Calculations on an O atom (bonded to 4 In; 2.85 Å from the defect) at an O vacancy (charge 0; the missing O was bonded to 3 In and 1 Zn; nearest metals Zn at 1.6 Å, In at 2.0 Å, In at 2.0 Å, In at 2.9 Å and In at 3.1 Å) in a-InZnO (In:Zn = 1:1) with r2SCAN (remark: such values missed their lab check; a learned potential made the glass) yield a quadrupole coupling C_Q of ¹⁷O of 1.70 MHz and a field-gradient asymmetry η of 0.83.
Calculations on an O atom (bonded to 1 In, 1 Ga and 2 Zn; 3.75 Å from the defect) at interstitial H (charge -1; as H on metal; nearest metals In at 1.8 Å, Zn at 2.5 Å, Ga at 2.9 Å, In at 3.1 Å and Ga at 3.1 Å) in amorphous phase of InGaZnO4 (3 K/ps quench) with HSE06 on r²SCAN geometries (remark: such values missed their lab check; a learned potential made the glass; usually not the lowest form at this charge; includes a lasting rearrangement of the glass; the sign means little, as η is near 1) yield a quadrupole coupling C_Q of ¹⁷O of -3.35 MHz.
Calculations on an O atom (bonded to 1 In, 2 Ga and 1 Zn at 1.88 to 2.27 Å) in amorphous In-Ga-Zn oxide (In:Ga:Zn = 1:4:1) (defect-free, quenched sample 8) with r2SCAN (remark: such values missed their lab check; a learned potential made the glass) yield a quadrupole coupling C_Q of ¹⁷O of 1.73 MHz and a field-gradient asymmetry η of 0.86.
With LAK on r²SCAN geometries, we obtain for an O atom (bonded to 2 In, 1 Ga and 1 Zn; 2.60 Å from the defect) at interstitial H (charge -1; as H on metal; nearest metals Zn at 1.6 Å, Ga at 1.8 Å, In at 2.8 Å, In at 3.1 Å and In at 3.3 Å) in non-crystalline In–Ga–Zn oxide with [In]:[Ga]:[Zn] = 2:1:2 (remark: such values missed their lab check; a learned potential made the glass; usually not the lowest form at this charge) a quadrupole coupling C_Q of ¹⁷O of -2.73 MHz.
With LAK on r²SCAN geometries, we obtain for an O atom (bonded to 2 Ga and 1 Zn; 2.89 Å from the defect) at an O vacancy (charge 0; the missing O was bonded to 1 In and 2 Ga; nearest metals Ga at 1.5 Å, In at 1.9 Å, Ga at 2.2 Å, Ga at 3.4 Å and Ga at 3.5 Å) in non-crystalline In–Ga–Zn oxide with [In]:[Ga]:[Zn] = 3:2:1 (remark: such values missed their lab check; a learned potential made the glass) a quadrupole coupling C_Q of ¹⁷O of 4.99 MHz.
Calculations on an O atom (bonded to 4 Zn; 2.67 Å from the defect) at interstitial H (charge -1; as H on metal; nearest metals Ga at 1.5 Å, Zn at 2.1 Å, Ga at 2.7 Å, Zn at 2.9 Å and Ga at 3.1 Å) in a-GaZnO (Ga:Zn = 1:1) with r2SCAN (remark: such values missed their lab check; a learned potential made the glass; usually not the lowest form at this charge; includes a lasting rearrangement of the glass) yield a quadrupole coupling C_Q of ¹⁷O of 3.36 MHz and a field-gradient asymmetry η of 0.53.
With r2SCAN, we obtain for an O atom (bonded to 3 In and 1 Ga at 1.84 to 2.32 Å) in a-InGaO (In:Ga = 1:1) (quenched sample no. 6, free of defects) (remark: such values missed their lab check; a learned potential made the glass) a quadrupole coupling C_Q of ¹⁷O of 2.66 MHz and a field-gradient asymmetry η of 0.48.
Calculations on an O atom (bonded to 3 Ga; 3.62 Å from the defect) at an O vacancy (charge 0; the missing O was bonded to 3 Ga; nearest metals Ga at 1.4 Å, Ga at 1.7 Å, Ga at 2.3 Å, Ga at 3.3 Å and Ga at 3.4 Å) in amorphous form of Ga2O3 with HSE06 on r²SCAN geometries (remark: such values missed their lab check; a learned potential made the glass; includes a lasting rearrangement of the glass) yield a quadrupole coupling C_Q of ¹⁷O of 5.80 MHz.
Calculations on an O atom (bonded to 1 In and 3 Zn at 1.93 to 2.27 Å) in a-InZnO (In:Zn = 2:1) (quenched sample no. 8, free of defects) with r2SCAN (remark: such values missed their lab check; a learned potential made the glass; the sign means little, as η is near 1) yield a quadrupole coupling C_Q of ¹⁷O of 1.94 MHz and a field-gradient asymmetry η of 0.98.
With HSE06 on r²SCAN geometries, we obtain for an O atom (bonded to 4 Zn; 2.84 Å from the defect) at interstitial H (charge +1; as a hydroxyl; nearest metals Zn at 2.4 Å, Zn at 2.5 Å, Zn at 2.5 Å, Zn at 2.6 Å and Zn at 2.6 Å) in a-GaZnO (Ga:Zn = 1:5) (remark: such values missed their lab check; a learned potential made the glass) a quadrupole coupling C_Q of ¹⁷O of -1.21 MHz.
With r2SCAN, we obtain for an O atom (bonded to 4 In at 2.12 to 2.27 Å) in amorphous In-Ga-Zn oxide (In:Ga:Zn = 10:1:1) (defect-free, quenched sample 5) (remark: such values missed their lab check; a learned potential made the glass; the sign means little, as η is near 1) a quadrupole coupling C_Q of ¹⁷O of 3.15 MHz and a field-gradient asymmetry η of 0.92.
Calculations on an O atom (bonded to 3 In and 1 Zn; 3.18 Å from the defect) at interstitial H (charge +1; as a hydroxyl; nearest metals Ga at 2.5 Å, Zn at 2.6 Å, Zn at 2.8 Å, In at 2.9 Å and In at 2.9 Å) in non-crystalline In–Ga–Zn oxide with [In]:[Ga]:[Zn] = 2:3:1 with LAK on r²SCAN geometries (remark: such values missed their lab check; a learned potential made the glass) yield a quadrupole coupling C_Q of ¹⁷O of 1.07 MHz.
Calculations on an O atom (bonded to 1 In and 2 Zn; 3.61 Å from the defect) at interstitial H (charge +1; as a hydroxyl; nearest metals Zn at 2.4 Å, Zn at 2.5 Å, Zn at 2.6 Å, Ga at 2.9 Å and Zn at 3.2 Å) in non-crystalline In–Ga–Zn oxide with [In]:[Ga]:[Zn] = 2:1:3 with r2SCAN (remark: such values missed their lab check; a learned potential made the glass; includes a lasting rearrangement of the glass) yield a quadrupole coupling C_Q of ¹⁷O of -3.41 MHz and a field-gradient asymmetry η of 0.84.
With HSE06 on r²SCAN geometries, we obtain for an O atom (bonded to 3 Ga; 3.60 Å from the defect) at an O vacancy holding one H (charge -1; as H on metal; the missing O was bonded to 2 Ga and 1 Zn; nearest metals Ga at 1.5 Å, Ga at 1.7 Å, Zn at 2.3 Å, Ga at 3.2 Å and Ga at 3.3 Å) in amorphous In-Ga-Zn oxide (In:Ga:Zn = 1:3:2) (remark: such values missed their lab check; a learned potential made the glass; metals trap two of the electrons, and in HSE06 such forms are almost never as stable as charge +1) a quadrupole coupling C_Q of ¹⁷O of 6.49 MHz.
Calculations on an O atom (bonded to 3 In and 1 Zn; 3.36 Å from the defect) at an O vacancy with one H 2.8 Å away (charge -1; as H on metal; the missing O was bonded to 3 In; the metals nearest to the vacant site are In at 1.5 Å, In at 1.9 Å, In at 2.3 Å, In at 2.8 Å and In at 3.4 Å) in a-InZnO (In:Zn = 5:1) with HSE06 on r²SCAN geometries (remark: such values missed their lab check; a learned potential made the glass; metals trap two of the electrons, and in HSE06 such forms are almost never as stable as charge +1; the sign means little, as η is near 1) yield a quadrupole coupling C_Q of ¹⁷O of -2.31 MHz.
With HSE06 on r²SCAN geometries, we obtain for an O atom (bonded to 1 Ga and 2 Zn at 1.82 to 1.92 Å) in non-crystalline In–Ga–Zn oxide with [In]:[Ga]:[Zn] = 1:3:6 (quenched sample no. 7, free of defects) (remark: such values missed their lab check; a learned potential made the glass) a quadrupole coupling C_Q of ¹⁷O of 5.48 MHz.
With r2SCAN, we obtain for an O atom (bonded to 3 In and 1 Ga; 3.10 Å from the defect) at interstitial H (charge +1; as a hydroxyl; nearest metals In at 2.4 Å, In at 2.6 Å, In at 2.6 Å, In at 2.8 Å and In at 2.9 Å) in amorphous In-Ga oxide (In:Ga = 3:1) (remark: such values missed their lab check; a learned potential made the glass) a quadrupole coupling C_Q of ¹⁷O of 1.64 MHz and a field-gradient asymmetry η of 0.23.
With r2SCAN, we obtain for an O atom (bonded to 2 Ga and 1 Zn; 2.94 Å from the defect) at an O vacancy (charge 0; the missing O was bonded to 2 Ga and 1 Zn; nearest metals Ga at 1.6 Å, Ga at 1.7 Å, Zn at 2.6 Å, Ga at 3.0 Å and Ga at 3.3 Å) in a-GaZnO (Ga:Zn = 5:1) (remark: such values missed their lab check; a learned potential made the glass) a quadrupole coupling C_Q of ¹⁷O of 4.93 MHz and a field-gradient asymmetry η of 0.23.
With r2SCAN, we obtain for an O atom (bonded to 4 Zn; to 1 In and 4 Zn without the defect; 3.77 Å from the defect) at an O vacancy holding two H (charge 0; as two H on metals; the missing O was bonded to 1 In and 3 Zn; nearest metals Zn at 1.9 Å, Zn at 2.0 Å, In at 2.1 Å, Zn at 2.7 Å and Zn at 2.9 Å) in a-InZnO (In:Zn = 1:2) (remark: such values missed their lab check; a learned potential made the glass) a quadrupole coupling C_Q of ¹⁷O of 2.96 MHz and a field-gradient asymmetry η of 0.61.
Calculations on an O atom (bonded to 1 In and 2 Ga at 1.84 to 2.10 Å) in amorphous In-Ga oxide (In:Ga = 1:5) (defect-free, quenched sample 4) with r2SCAN (remark: such values missed their lab check; a learned potential made the glass) yield a quadrupole coupling C_Q of ¹⁷O of 4.51 MHz and a field-gradient asymmetry η of 0.42.
Calculations on an O atom (bonded to 1 In, 1 Ga and 2 Zn; to 1 In, 1 Ga and 1 Zn without the defect; 2.37 Å from the defect) at an O vacancy holding one H (charge +1; as H on metal; the missing O was bonded to 2 In, 1 Ga and 1 Zn; nearest metals Ga at 1.8 Å, Zn at 2.3 Å, In at 2.6 Å, In at 2.9 Å and In at 3.1 Å) in non-crystalline In–Ga–Zn oxide with [In]:[Ga]:[Zn] = 3:1:1 with LAK on r²SCAN geometries (remark: such values missed their lab check; a learned potential made the glass) yield a quadrupole coupling C_Q of ¹⁷O of 3.13 MHz.
With LAK on r²SCAN geometries, we obtain for an O atom (bonded to 3 In and 1 Zn; 2.67 Å from the defect) at interstitial H (charge +1; as a hydroxyl; nearest metals Ga at 2.3 Å, In at 2.6 Å, In at 2.8 Å, Ga at 3.1 Å and In at 3.2 Å) in non-crystalline In–Ga–Zn oxide with [In]:[Ga]:[Zn] = 2:1:1 (remark: such values missed their lab check; a learned potential made the glass; includes a lasting rearrangement of the glass) a quadrupole coupling C_Q of ¹⁷O of -1.81 MHz.
With r2SCAN, we obtain for an O atom (bonded to 2 In and 1 Ga at 1.96 to 2.11 Å) in amorphous In-Ga-Zn oxide (In:Ga:Zn = 4:1:1) (defect-free, quenched sample 6) (remark: such values missed their lab check; a learned potential made the glass) a quadrupole coupling C_Q of ¹⁷O of 3.17 MHz and a field-gradient asymmetry η of 0.28.
Calculations on an O atom (bonded to 1 In and 4 Zn; to 1 In and 3 Zn without the defect; 2.95 Å from the defect) at interstitial H (charge +1; as a hydroxyl; nearest metals Zn at 2.4 Å, In at 2.5 Å, Zn at 2.5 Å, In at 2.6 Å and Zn at 2.7 Å) in amorphous In-Ga-Zn oxide (In:Ga:Zn = 1:1:4) with HSE06 on r²SCAN geometries (remark: such values missed their lab check; a learned potential made the glass; includes a lasting rearrangement of the glass) yield a quadrupole coupling C_Q of ¹⁷O of 2.41 MHz.